{"formula": "pristine Ru(0001)", "case": "reaction HfCpCl3 → Hf(C5H5)Cl2* + Cl* (HfCpCl3 = trichloro(cyclopentadienyl)hafnium) at a full inhibitor layer of bis(dimethylamino)dimethylsilane (bound by SiMe2(NMe2)2 → SiC6H17N2* + ½ H2; 1.9 per nm²), surface cell area 1.57 nm²", "xc": "r²SCAN+rVV10", "remark": "the inhibitors move aside, over an unknown barrier", "reacting Hf-Cl distance at the transition state [Å]": 2.85, "reacting Hf-Ru distance at the transition state [Å]": 2.69, "reacting Cl-Ru distance at the transition state [Å]": 2.59}
{"formula": "pristine Cu(100)", "case": "reaction HfCl4 → HfCl3* + Cl* at a full inhibitor layer of aniline (bound by aniline → C6H6N* + ½ H2; 3.9 per nm²), less one molecule per cell,, surface cell area 1.01 nm²", "xc": "r²SCAN+rVV10", "reacting Hf-Cl distance at the transition state [Å]": 3.64, "reacting Cl-Cu distance at the transition state [Å]": 2.61}